Computed values

SCAN+rVV10 gives trigonal AlPSiSe in P3m1, trigonal a formation energy of -0.47 eV per atom. PBEsol predicts that HfTaNb2Ge2 in I4mm has a formation energy of -0.51 eV per atom. PET-OMat-S (machine-learned potential) predicts that rhombohedral AlVCl₆ in R-3, rhombohedral has a formation energy of -1.44 eV per atom. RPA@r2SCAN predicts that tetragonal ScZr₂ in I4/mmm, tetragonal has a formation energy of 0.05 eV per atom.